DFT results

Within PBEsol, CrIrNi(010) (P2_1/m) (6.2 Å slab) is found to have a density of states within about 0.2 eV of the Fermi level of 1.248 states/eV per atom.

A slab model of the (100) surface of Mo2RuNi (~8 Å slab cut parallel to {110} of the tetragonal parent structure, with Ag occupying the outermost Ni sites) was studied in HSE06, where its density of states within about 0.2 eV of the Fermi level equals 0.582 states/eV per atom.

Hf5Zr2N2(010) (C2/m) (6.6 Å slab) was studied in PBEsol, where its density of states within about 0.2 eV of the Fermi level equals 0.857 states/eV per atom.

Within PBEsol, NbSi2C3 (Imm2) is found to have a density of states within about 0.2 eV of the Fermi level of 0.398 states/eV per atom, a shear modulus (Hill average) of 85.25 GPa, a Young's modulus (Hill average) of 224.7 GPa, a Poisson's ratio (Hill average) of 0.318, a longitudinal speed of sound in a polycrystal of 8.463 km/s and a transverse speed of sound in a polycrystal of 4.372 km/s.

Within PBEsol, the (110) surface of Ag2Cu3Al (P2/m) (9.4 Å film) is found to have a density of states within about 0.2 eV of the Fermi level of 0.332 states/eV per atom.

Sc2W2C3 (C2/m) was studied in PBEsol, where its density of states within about 0.2 eV of the Fermi level equals 0.332 states/eV per atom, its shear modulus (Hill average) equals 127.4 GPa, its Young's modulus (Hill average) equals 308.3 GPa, its Poisson's ratio (Hill average) equals 0.210, its longitudinal speed of sound in a polycrystal equals 6.112 km/s and its transverse speed of sound in a polycrystal equals 3.704 km/s.

Within LDA (VWN), Pt2CuZn(100) (I4/mmm) (9.9 Å slab) is found to have a density of states within about 0.2 eV of the Fermi level of 0.359 states/eV per atom.

Within HSE06, ScTiP(100) (P4/nmm) (13.0 Å slab) is found to have a density of states within about 0.2 eV of the Fermi level of 0.727 states/eV per atom.

Within HISS+SOC, MgScCu2Ga2(11-20) (P-3m1) (8.5 Å slab) is found to have a density of states within about 0.2 eV of the Fermi level of 0.350 states/eV per atom.

Zr2TiN(11-20) (P6_3/mmc) (4.8 Å slab) was studied in r2SCAN, where its density of states within about 0.2 eV of the Fermi level equals 1.193 states/eV per atom.

D0a MoNi3(001) (13.2 Å slab) was studied in PBEsol, where its density of states within about 0.2 eV of the Fermi level equals 0.804 states/eV per atom.

The (10-10) surface of Ba2RhNi2 (R-3m) (3.7 Å film) was studied in HISS (remark: doubtful: a label or description may not fit the structure that was computed), where its density of states within about 0.2 eV of the Fermi level equals 0.523 states/eV per atom, its spin polarisation near the Fermi level equals 29.20 % and its largest spin moment on one atom equals 0.980 μB.

Within r2SCAN, a slab model of the (10-11) surface of Fe3Ga2 (approximately 8 Å thick, with Mo on the outermost Fe sites) is found to have a density of states within about 0.2 eV of the Fermi level of 0.492 states/eV per atom, a spin polarisation near the Fermi level of -46.17 % and a largest spin moment on one atom of 2.589 μB.

ThCuAsO(100) (P4/nmm) (3.9 Å slab) was studied in PBEsol, where its density of states within about 0.2 eV of the Fermi level equals 0.303 states/eV per atom.

Within LDA, Sr2CaMg3(110) (P4/mmm) (11.5 Å slab) is found to have a density of states within about 0.2 eV of the Fermi level of 0.988 states/eV per atom.

TaNb4Se2S2(001) (C2/m) (6.9 Å slab) was studied in r2SCAN, where its density of states within about 0.2 eV of the Fermi level equals 0.685 states/eV per atom.

LaPt2Ge(001) (Cmcm) (12.5 Å slab) was studied in r2SCAN, where its density of states within about 0.2 eV of the Fermi level equals 0.448 states/eV per atom.

Ta2Nb5(110) (I4/mmm) (11.6 Å slab) was studied in N12, where its density of states within about 0.2 eV of the Fermi level equals 1.430 states/eV per atom.

Within LDA, the (10-10) surface of RuZn2Si (P63/mmc) (10.3 Å film) (remark: doubtful) is found to have a density of states within about 0.2 eV of the Fermi level of 0.441 states/eV per atom.

Ti2Cu3Al(010) (Cmmm) (12.7 Å slab) was studied in r2SCAN, where its density of states within about 0.2 eV of the Fermi level equals 0.601 states/eV per atom, its spin polarisation near the Fermi level equals 15.29 % and its largest spin moment on one atom equals 0.666 μB.

The (100) surface of CaZn3Ge2 (C2/m) (7.2 Å film) was studied in PBEsol, where its density of states within about 0.2 eV of the Fermi level equals 0.299 states/eV per atom.

The (100) surface of CoCuAl (P21/m) (3.8 Å film) was studied in PBEsol, where its density of states within about 0.2 eV of the Fermi level equals 0.926 states/eV per atom, its spin polarisation near the Fermi level equals -57.40 % and its largest spin moment on one atom equals 1.440 μB.

Within AM05, YSc5S6(010) (C2/m) (5.5 Å slab) is found to have a density of states within about 0.2 eV of the Fermi level of 0.456 states/eV per atom.

Ba8Ca(101) (I4/mmm) (11.2 Å slab) was studied in PBEsol, where its density of states within about 0.2 eV of the Fermi level equals 2.041 states/eV per atom.